Computed values

DFT-PBEsol gives Pd2CuSn4 in R-3m a B0 of 96 GPa.